We ran r2SCAN+rVV10 on Mg4As2Te (Fd-3m) and found that its shear modulus is 25 GPa and its Young's modulus is 64 GPa.
We ran r2SCAN on O6Tl2W (P321) and found that its shear modulus is 25 GPa and its Young's modulus is 69 GPa.
When AlGaHf2 (P2_1/c) is calculated with r2SCAN, the shear modulus is 77 GPa and the Young's modulus is 193 GPa.
When CaMgO26Si6Y8 (P3) is calculated with r2SCAN, the shear modulus is 53 GPa and the Young's modulus is 140 GPa.
We ran r2SCAN on LuPaO4 (C2/m) and found that its shear modulus is 92 GPa and its Young's modulus is 240 GPa.
We ran r2SCAN on Co9GeSi2 (Pmmn) and found that its shear modulus is 93 GPa and its Young's modulus is 243 GPa.
We ran r2SCAN+rVV10 on Ag8In7CmTe12Se4 (P1) and found that its shear modulus is 10 GPa and its Young's modulus is 29 GPa.
We ran r2SCAN on YThSi2 (Pmma) and found that its shear modulus is 54 GPa and its Young's modulus is 136 GPa.
When WPd3 (P63/mmc) (no spin) is calculated with r2SCAN, the shear modulus is 89.3 GPa and the Young's modulus is 238 GPa.
We ran r2SCAN+rVV10 on RhSbZn (Fm-3m) and found that its shear modulus is 39 GPa and its Young's modulus is 103 GPa.
We ran r2SCAN+rVV10 on S16W9 (Cmcm) and found that its shear modulus is 37 GPa and its Young's modulus is 92 GPa.
We ran r2SCAN+U on CrGe8Ni8O48Te7 (P312) and found that its shear modulus is 82 GPa and its Young's modulus is 211 GPa.
We ran r2SCAN+rVV10 on B32LiP32 (P-43m) and found that its shear modulus is 147 GPa and its Young's modulus is 342 GPa.
We ran r2SCAN on Co2Pt3 (R-3m) and found that its shear modulus is 98 GPa and its Young's modulus is 259 GPa.
When C3Mo2Zr (P6_3/mmc) is calculated with LDA, the shear modulus is 216 GPa and the Young's modulus is 532 GPa.
When Ca3MoO6 (R-3) is calculated with r2SCAN+U, the shear modulus is 52 GPa and the Young's modulus is 135 GPa.
When CoLaSi3 (I4mm) is calculated with r2SCAN, the shear modulus is 76 GPa and the Young's modulus is 188 GPa.
We ran r2SCAN on BiPt63 (Fm-3m) and found that its shear modulus is 54 GPa and its Young's modulus is 152 GPa.
When Ca3Zn2As2Se2 (R-3m) is calculated with r2SCAN+rVV10, the shear modulus is 39 GPa and the Young's modulus is 97 GPa.
When Ge4Y5 (Cmce) is calculated with r2SCAN, the shear modulus is 29 GPa and the Young's modulus is 76 GPa.
When KS2Sb (C2/c) is calculated with PBEsol, the shear modulus is 9 GPa and the Young's modulus is 24 GPa.
When AlPtTa (P6_3/mmc) is calculated with r2SCAN, the shear modulus is 63 GPa and the Young's modulus is 172 GPa.
We ran r2SCAN on CrLa6O12 (R-3) and found that its shear modulus is 49 GPa and its Young's modulus is 131 GPa.
When Ba5O15Ru4 (R-3m) is calculated with r2SCAN, the shear modulus is 57 GPa and the Young's modulus is 147 GPa.